Computed values

Mg2InAl2 intermetallic (P2/m) was studied in DFT (PBEsol) (remark: without LO-TO splitting), where its highest-frequency Γ mode without LO–TO splitting equals 340 cm^-1.
SrB6 (Pm-3m) was studied in PET-OMat-S (machine-learned potential) (remark: without LO-TO splitting), where its highest-frequency Γ mode without LO–TO splitting equals 1188 cm^-1.
Within MACE-MPA-0 (machine-learned potential), the platinum nickel germanide Pt3Ni4Ge4 (P3m1) (remark: without LO-TO splitting) is found to have a highest-frequency Γ mode without LO–TO splitting of 270 cm^-1.
Within MACE-MPA-0 (machine-learned potential), the strontium ruthenium sulfide Sr3Ru2S7 (I4/mmm) (remark: without LO-TO splitting) is found to have a highest-frequency Γ mode without LO–TO splitting of 383 cm^-1.
Within DFT (PBEsol), HgZnSSe (R3m) ((0001) biaxial strain, ε = +1.5%) (remark: without LO-TO splitting) is found to have a highest-frequency Γ mode without LO–TO splitting of 265 cm^-1.
Ca4Mn4P4CN3 (I4mm) was studied in DFT (PBEsol) (remark: without LO-TO splitting), where its highest-frequency Γ mode without LO–TO splitting equals 954 cm^-1.
AuPTe2 (Pm) was studied in rev-vdW-DF2 (remark: without LO-TO splitting), where its highest-frequency Γ mode without LO–TO splitting equals 373 cm^-1.
Ni7Co intermetallic (R-3m) was studied in EAM (force field) (remark: without LO-TO splitting), where its highest-frequency Γ mode without LO–TO splitting equals 274 cm^-1.
Sc5In3 intermetallic (P63/mcm) was studied in MACE-MPA-0 (machine-learned potential) (remark: without LO-TO splitting), where its highest-frequency Γ mode without LO–TO splitting equals 233 cm^-1.
NaSr3Ta2O9 (P-3m1) was studied in DFT (PBEsol) (remark: without LO-TO splitting), where its highest-frequency Γ mode without LO–TO splitting equals 852 cm^-1.
Within SevenNet-0 (machine-learned potential), La6GeSb2 (Amm2) (remark: doubtful; without LO-TO splitting) is found to have a highest-frequency Γ mode without LO–TO splitting of 146 cm^-1.
Mg4Zn3Se5Te2 (R3m) was studied in SevenNet-l3i5 (machine-learned potential) (remark: without LO-TO splitting), where its highest-frequency Γ mode without LO–TO splitting equals 267 cm^-1.
the strontium titanium hydride SrTiH4 (R-3m) (at 8 GPa) was studied in DFT (PBEsol) (remark: without LO-TO splitting), where its highest-frequency Γ mode without LO–TO splitting equals 1674 cm^-1.
Within rVV10, GaBNSb (Cmm2) (remark: without LO-TO splitting) is found to have a highest-frequency Γ mode without LO–TO splitting of 1168 cm^-1.
Within DFT (PBEsol), Ni3Co2 intermetallic (Cmmm) (remark: without LO-TO splitting) is found to have a highest-frequency Γ mode without LO–TO splitting of 341 cm^-1.
Within SevenNet-0 (machine-learned potential), Zr3VSb2As2 (P-6m2) (remark: without LO-TO splitting) is found to have a highest-frequency Γ mode without LO–TO splitting of 205 cm^-1.